With the Bethe-Salpeter equation (on r2SCAN's bands), we obtain for YSeF (yttrium selenide fluoride) (space group Pnma, #62) a BSE-calculated electron–hole binding energy of the lowest-lying spin-singlet exciton of 0.519 eV, a splitting between the lowest singlet and the lowest bright exciton of 0.000 meV, a total oscillator strength per unit volume of the lowest-energy bright exciton of 0.66 per nm³ and a singlet–triplet exchange splitting of the lowest exciton of 127.1 meV.

Calculations on ordered Zr0.5Ti1.5As (space group I4/mmm, #139) with r2SCAN meta-GGA yield a phonon-limited resistivity at 300 K along the most conductive direction (r2SCAN) of 20.84 micro-ohm cm, a ρ_max/ρ_min over crystal directions in r2SCAN of 5.34, an electrical resistivity due to phonon scattering at 77 K, calculated with Ziman's formula and the r2SCAN functional of 3.16 micro-ohm cm, a phonon-limited temperature coefficient of resistivity α (r2SCAN, 300 K) of 0.387 % per K, a Drude relaxation time at 300 K (r2SCAN) of 14.7 fs and a plasma energy ħω_p (r2SCAN) of 3.42 eV.

Calculations on Sr3Au2O6 (space group Amm2, #38) with r2SCAN meta-GGA yield a magnetic moment of 0.00 Bohr magnetons per atom.

Calculations on Li2NiRu3Si2 (space group R3m, #160) with r2SCAN meta-GGA yield a cell volume per atom of 11.6 Å^3/atom.